r²SCAN+rVV10 run on Hf3ZrIr4Ni4 (Cm) finished: formation energy = -0.68 eV/atom
DFT-LDA run on Au2Sn3 (R-3c) (remark: doubtful: it includes the strain energy of another functional's geometry) finished: formation energy = -0.15 eV/atom
SevenNet-0 (machine-learned potential) run on BiAsSe (Pnma) finished: formation energy = -0.16 eV/atom
r²SCAN+SOC run on Th2Al2C3 (Pnnm) finished: formation energy = -0.51 eV/atom